Simulation summary

[PBE0-D3(BJ) on r2SCAN+rVV10 geometries] non-crystalline SiO₂ of normal mass density from a bond-switching simulation, reaction Si-O + NH3 → Si-NH2 + H-O of one molecule with one Si-O bond, averaged over 3 representative bonds (remark: barely checked against measurements; the glass is a bond-switching model; probably about 0.2 eV too low, to judge by coupled cluster on molecules; at some sites the attacked bond doesn't fully break; at some sites it includes the molecule's move from another atom, where it may react more easily): activation barrier ΔE‡ referenced to the molecule's most stable precursor state at the bond = 2.05 eV